Simulation summary

## an NbOI2-type monolayer of NbOFCl (Cl and F on alternate bridges, with the metals paired across Cl), uniform polarization reversal at fixed lattice
r2SCAN+rVV10 results
remark: not checked against measurements
switching barrier: 10.35 meV per 8-atom cell